triclinic Sr4TiN4 (110) surface in P-1
functional: r2SCAN+rVV10
surface energy per unit area: 0.99 J/m^2

orthorhombic SrCa2Zn4 in Immm
functional: r²SCAN
magnetic moment: 0.00 μB per atom

Ag2Te2S in C2/m
functional: HSE
calculated energy gap: 0.00 eV

orthorhombic Fe5Ga3 (110) surface in Cmmm
functional: r²SCAN
work function Φ: 4.50 eV